First-principles data

When trigonal HfSi4C5 (P3m1) is calculated with PBE, the hole effective mass (harmonic mean over directions) is 0.428 m_e.

We ran LDA on monoclinic ZrTiN2O (Cc) (-2% equibiaxial strain in (001)) and found that its hole effective mass (harmonic mean over directions) is 1.620 m_e.

We ran r2SCAN on monoclinic TaNbO5 (Cm) (-2.25% equibiaxial strain in (001)) and found that its hole effective mass (harmonic mean over directions) is 1.315 m_e and its mean biaxial stress (tension positive) is -3.828 GPa.

When monoclinic CdMnSe2 (Cm) (+1.5% [001] uniaxial strain) is calculated with r2SCAN (remark: doubtful), the hole effective mass (harmonic mean over directions) is 0.452 m_e.